{"compound": "(11-20) RhLa2 surface", "space_group": "R-3m", "system": "4.2 Å film", "method": "optPBE-vdW", "remark": "doubtful: it includes the strain energy of another functional's geometry", "surface energy [J/m2]": 1.00}
{"compound": "(110) InRuZrSc surface", "space_group": "P4mm", "system": "11.4 Å film", "method": "DFT (PBEsol)", "calculated band gap [eV]": 0.00}
{"compound": "CoTiGe", "space_group": "Pnma", "method": "PET-OMat-S (machine-learned potential)", "bulk modulus [GPa]": 156}
{"compound": "Ge3BiGaTe6", "space_group": "Cm", "system": "neutral germanium vacancy (site 2 of 3), 33-atom cell", "method": "DFT (LDA)", "density of states within about 0.4 eV of the Fermi level [states/eV per atom]": 0.390}
{"compound": "ordered ZrIrSi0.75Ge0.25", "space_group": "Pm", "method": "r2SCAN+rVV10", "formation energy [eV/atom]": -1.15}
{"compound": "(100) Ti2HfC surface", "space_group": "Cmmm", "system": "9.2 Å film", "method": "BLYP", "remark": "doubtful: it includes the strain energy of another functional's geometry", "surface energy [J/m2]": 1.58}
{"compound": "La2Sc2Ge2N", "space_group": "I4/mmm", "system": "(100) surface, 10.9 Å film", "method": "PET-OMat-S (machine-learned potential)", "surface energy [J/m2]": 1.09}
{"compound": "TiHf2Mg2", "space_group": "I4/mmm", "method": "DFT (r2SCAN)", "volume [Å³/atom]": 21.2}
{"compound": "Sr2FeNbO6 (strontium iron niobate)", "space_group": "P21/c", "method": "DFT (r2SCAN)", "remark": "not the ground state; doubtful", "electron effective mass [m_e]": 0.77}
{"compound": "VMo3SeTe7", "space_group": "P3m1", "system": "tellurium-site arsenic (site 6 of 7), 1 in 21", "method": "r2SCAN+rVV10", "lattice constant a [Å]": 3.520, "lattice constant c [Å]": 27.57, "mean distance from the doped site to its 3 nearest neighbours [Å]": 2.474, "change in volume per atom [%]": -1.687}
{"compound": "(100) Pt2HfSi2 surface", "space_group": "I4/mmm", "system": "5.9 Å film", "method": "DFT (PBEsol)", "calculated band gap [eV]": 0.00}
{"compound": "(100) Ru3W surface", "space_group": "I4/mmm", "system": "7.6 Å film", "method": "HSE12", "work function [eV]": 4.66}